Computed values

NaNd2RuO6 (P21/c) by r2SCAN -> elastic modulus c44 75.5 GPa, elastic modulus c55 57.3 GPa, elastic modulus c66 68.0 GPa, elastic modulus c15 -3.6 GPa, elastic modulus c25 -10.4 GPa, elastic modulus c35 12.3 GPa
YbMgAu (Pnma) by r2SCAN -> elastic modulus c11 90.3 GPa, elastic modulus c12 54.3 GPa, elastic modulus c13 37.8 GPa, elastic modulus c22 85.7 GPa, elastic modulus c23 53.2 GPa, elastic modulus c33 94.0 GPa
ZrTiIr2 (Cmcm) by r2SCAN -> elastic modulus c44 114 GPa, elastic modulus c55 105 GPa, elastic modulus c66 61.9 GPa
Sc2FeAuC (P4/mmm) by r2SCAN -> elastic modulus c11 256 GPa, elastic modulus c12 48.6 GPa, elastic modulus c13 62.6 GPa, elastic modulus c33 322 GPa, elastic modulus c44 55.2 GPa, elastic modulus c66 60.4 GPa
CrP3O9 (P2_1/c) by r2SCAN+U -> elastic modulus c44 47.1 GPa, elastic modulus c55 35.8 GPa, elastic modulus c66 29.4 GPa, elastic modulus c15 1.7 GPa, elastic modulus c25 -1.7 GPa, elastic modulus c35 -15.8 GPa
La4GeAs2Te (P2/m) by r2SCAN+rVV10 -> elastic modulus c44 52.7 GPa, elastic modulus c55 53.6 GPa, elastic modulus c66 39.7 GPa, elastic modulus c15 -21.0 GPa, elastic modulus c25 20.5 GPa, elastic modulus c35 -1.0 GPa
LiO2 (Pbca) by r2SCAN -> elastic modulus c44 10.5 GPa, elastic modulus c55 11.0 GPa, elastic modulus c66 47.4 GPa
wulfenite (PbMoO4) (I41/a) by r2SCAN -> elastic modulus c16 -13.8 GPa
Sr2MgCu2 (Immm) by r2SCAN -> elastic modulus c44 16.2 GPa, elastic modulus c55 24.1 GPa, elastic modulus c66 15.2 GPa
GaHf4S8 (R-3m) by r2SCAN -> elastic modulus c11 125 GPa, elastic modulus c12 22.6 GPa, elastic modulus c13 2.9 GPa, elastic modulus c33 20.0 GPa, elastic modulus c44 10.4 GPa, elastic modulus c14 -3.2 GPa
Ta3Ru (Immm) by r2SCAN -> elastic modulus c11 378 GPa, elastic modulus c12 180 GPa, elastic modulus c13 171 GPa, elastic modulus c22 375 GPa, elastic modulus c23 178 GPa, elastic modulus c33 340 GPa
CaBiVO5 (P-1) by r2SCAN -> elastic modulus c11 112 GPa, elastic modulus c12 21.0 GPa, elastic modulus c13 37.4 GPa, elastic modulus c22 99.6 GPa, elastic modulus c23 29.6 GPa, elastic modulus c33 105 GPa
Ca5Au2In (I4/mcm) by r2SCAN -> elastic modulus c11 55.8 GPa, elastic modulus c12 33.6 GPa, elastic modulus c13 27.3 GPa, elastic modulus c33 49.8 GPa, elastic modulus c44 19.3 GPa, elastic modulus c66 26.3 GPa
NdSBr (P2_1/c) by r2SCAN+rVV10 -> elastic modulus c11 60.0 GPa, elastic modulus c12 38.0 GPa, elastic modulus c13 27.0 GPa, elastic modulus c22 107 GPa, elastic modulus c23 26.4 GPa, elastic modulus c33 73.9 GPa
Ta2Co3Ni2 (C2/m) by r2SCAN -> elastic modulus c46 0.6 GPa
ScZr3Ni2 (Pmc2_1) by r2SCAN -> elastic modulus c11 155 GPa, elastic modulus c12 76.1 GPa, elastic modulus c13 78.0 GPa, elastic modulus c22 149 GPa, elastic modulus c23 72.6 GPa, elastic modulus c33 160 GPa